DFT results

crystal & space group & system & theory & remark & result \\
\hline
AlCl₃(ads) on (Al,Sc)-terminated Al₃Sc(111) with I preadsorbed at 5.2 nm⁻² & - & slab area 1.16 × 10⁻¹⁴ cm² per cell & r²SCAN+rVV10//rev-vdW-DF2 & the same calculation in rev-vdW-DF2 missed its lab check on clean surfaces; it binds differently on the clean surface & change in adsorption energy from the clean surface (positive if weaker) 0.81 eV \\
non-polar orthorhombic Hf$_{0.5}$Zr$_{0.5}$O$_{2}$ (space group Pbcn) co-doped with 6.25 cat.% Al and 6.25 cat.% Ta & - & epitaxially strained to the (001) plane of the polar phase at 0% biaxial strain, in its own lowest-energy orientation, single Hf$_{14}$Zr$_{14}$Al$_{2}$Ta$_{2}$O$_{64}$ SQS & DFT-PBEsol & not checked against measurements & shortest edge of the pseudocubic cell 4.996 Å; middle edge of the pseudocubic cell 5.243 Å; longest edge of the pseudocubic cell 5.559 Å \\
HfO$_{2}$-on-silicon system with (001) substrate orientation & - & O atom (bonded to 3 Hf at 2.02 to 2.08 Å; 2.7 Å from the defect's centre; 3.5 Å into the amorphous HfO2 from the interface) at an O vacancy (charge +2; 5.3 Å into the amorphous HfO2 from the interface) in a stack & PBEsol ΔSCF on HSE06 geometries & atoms' shifts narrowly missed their lab check; one small model of the interface; includes a wider rearrangement of the stack; atoms move off their sites; the defect has rebonded away from its first site; not converged with the cell's size & core-level O 1s binding-energy shift (relative to the mean line inside the amorphous HfO2 without the defect) 0.42 eV; initial-state part of the O 1s shift (relative to the mean line inside the amorphous HfO2 without the defect) 0.38 eV \\
α-Al$_{2}$O$_{3}$ & R$\bar{3}$c & Mo in an interstitial position, charge +1, spin 1/2, about Ci symmetry, nucleus: Al with 6 O at 1.84 to 1.97 Å, 3.69 Å from the atom with the most spin, mean of 2 alike & DD-PBE0 on HSE06 geometries & - & quadrupole coupling eQVzz/h of ²⁷Al -2.98 MHz; net spin on the atom (in its Voronoi cell) 0.002 electrons \\
In-Ga-Zn oxide (amorphous, 3:2:1 metal atomic ratio) & - & Ga atom (neighbours O at 1.82, 1.88 and 1.94 Å; H at 1.52 Å; nearest metal Zn at 2.77 Å; 1.52 Å from the defect) at an O vacancy holding one H (charge -1; as H on metal; the missing O was bonded to 1 In, 1 Ga and 1 Zn; nearest metals In at 1.7 Å, Ga at 1.8 Å, Ga at 2.7 Å, Ga at 3.1 Å and In at 3.7 Å) & DFT (r2SCAN) & not checked against measurements; a learned potential made the glass; metals trap two of the electrons, and in HSE06 such forms are almost never as stable as charge +1; includes a lasting rearrangement of the glass; without the cell's charged background, about 0.2 eV higher per unit of positive charge; with the core hole its sign may differ & initial-state Ga 1s binding-energy shift (relative to its element's mean in the defect-free film) 0.12 eV; initial-state Ga 1s binding-energy shift (relative to the same atom without the defect) 0.49 eV \\
β-Si3N4(0001) with 6.0 NH2 and 6.0 NH per nm² & - & Hf atom (in a molecule with no bond to the surface; bonded to 3 N and 5 C) of intact adsorbed HfCp(NMe2)3, coverage 0.67 per nm² & PBEsol ΔSCF on r²SCAN+rVV10 geometries & its lab check passed, but had no case like this; its calibration, in a metal, may not carry over; less sure for a transition metal in a compound & core-level Hf 4f7/2 binding energy (from the vacuum level of the adsorbate-free surface, calibrated to one measured line) 19.45 eV \\
Hf1 O4 Zr1 & Pc & F substituting for O complexed with W substituting for Hf, polar orthorhombic phase, Hf and Zr in alternate (001) planes, charge -1, spin 1, on the O site with 2 Hf and 1 Zr at a mean 2.11 Å, about C1 symmetry, nucleus: Hf with 7 O at 2.06 to 2.21 Å, 3.18 Å from the atom with the most spin & DD-PBE0 on HSE06 geometries & - & net spin on the atom (in its Voronoi cell) 0.033 electrons \\
the aqueous cleavage of the Si-Br bond of Si(SiH3)3-Br (a cluster model of silicon after a halogen's etch) by HF2⁻ & - & 4 further explicit waters, etchant at 1 mol/L, associative path & r²SCAN-D4/SMD//B3LYP-D4 & this method missed its lab check & Gibbs energy of the reactant complex relative to the separated reactants (25 °C) 22.0 kJ/mol; Gibbs energy of the intermediate relative to the separated reactants (adduct, 25 °C) -6.4 kJ/mol; Gibbs energy of the product complex relative to the separated reactants (25 °C) -30.7 kJ/mol \\